TaO2F (space group Imma), neutral Ta vacancy, 32-atom cell, from the pure elements / SevenNet-0 (machine-learned potential) / defect formation energy 14.7 eV
CoSb2Ti6 (space group P-62m), neutral V_{Sb}, cell size N_atoms = 27 / WC / density of states within about 0.4 eV of the Fermi level 1.217 states/eV per atom
Ba2SH2 (space group P-3m1), Sb substituting for S, 1 in 6 / MACE-MPA-0 (machine-learned potential) / substitution energy 3.0 eV
Ge2SnTe4 (110) (space group C2/m), 7.7 Å slab / r²SCAN+SOC / density of states within about 0.2 eV of the Fermi level 0.283 states/eV per atom
Co6Fe3GeMn2 (space group Immm) / DFT (r2SCAN) / net moment 2.0 μB/atom
AgLa3O6 (110) (space group P2/m), 6.4 Å slab / hybrid DFT (HSE06) / surface energy 0.7 J/m2
Al5Co2 (space group P6_3/mmc), In_{Al} (next to 10 Al and 3 Co), 1 out of 20 / OFR2 (remark: doubtful: it includes the strain energy of another functional's geometry) / substitution energy 0.9 eV
C2F3Sc4, P_{C} in a sheet, 1 out of 8 / DFT (r2SCAN) / lattice constant a 3.333 Å / height between the outermost atoms 10.42 Å / mean distance from the doped site to its 6 nearest neighbours 2.425 Å / change in area per atom 3.002 %
Al4CO4 (space group Cmc2_1), Nb_{Al} (site 3 of 3), 6.25% Nb doping / hybrid DFT (HSE06) / calculated widest gap near the Fermi level 2.072 eV / calculated gap between filled and empty levels 1.823 eV / net spin moment of the cell 2 μB
CGe13 (space group I-4m2), Ga_{Ge} (site 4 of 7), 1 out of 26 / DFT (r2SCAN) / density of states within about 0.4 eV of the Fermi level 0.126 states/eV per atom
AlGa2Ru3, (010) surface slab, ~13 Å thick ({110} of the parent cubic lattice), outermost Ga replaced by Si / WC / density of states within about 0.2 eV of the Fermi level 0.773 states/eV per atom
GaInLa2O6 (space group C2/m) / DFT (PBEsol) / energy of formation -2.7 eV/atom
AuBiCaSe3 (010) (space group P2_1/m), 4.0 Å slab / hybrid DFT (HSE06) / calculated band gap 2.0 eV
Co4Ni3Pt (space group Pmma) / DFT (r2SCAN) / density of states within about 0.4 eV of the Fermi level 0.812 states/eV per atom / spin polarisation near the Fermi level -67.65 % / largest spin moment on one atom 2.059 μB
S4Se6Sn3Ti2 (space group Cm), isolated sheet, layer count 2 / vdW-DF-cx / cleavage energy 0.3 J/m2
Ru6Si5Ti (010) (space group Cmmm), 12.4 Å slab / r²SCAN+SOC / work function 4.9 eV
AgInSTe (space group I2_12_12_1), Al_{In}, 1 out of 8 / DFT (r2SCAN) / lattice constant a 6.062 Å / lattice constant b 6.324 Å / lattice constant c 11.89 Å / mean distance from the doped site to its 4 nearest neighbours 2.454 Å / change in volume per atom -1.526 %
CaMg2Y3 (space group P4/mmm), Cd_{Mg}, 1 out of 8 / hybrid DFT (HSE06) / density of states within about 0.4 eV of the Fermi level 0.804 states/eV per atom
In6O12Re (space group R-3) / DFT-LDA / largest spin moment on one atom 0.570 μB
In3Se (space group R-3m) / PET-OMat-S (machine-learned potential) / volume 28 Å³/atom
Sr3Mg2In9 (space group C2/m), Ge substituting for In (8-fold site), 1 in 18 / SG4 / substitution energy 0.2 eV
GePt5Sc2 (space group Pbam), Zr_{Sc}, 1 out of 8 / r²SCAN+D3(BJ) / substitution energy 0.8 eV
CsIF6 (space group R-3) / hybrid DFT (HSE06) / energy of formation -1.9 eV/atom
TiRu4Al3 (space group I4/mmm) / DFT (r2SCAN) / density of states within about 0.4 eV of the Fermi level 0.651 states/eV per atom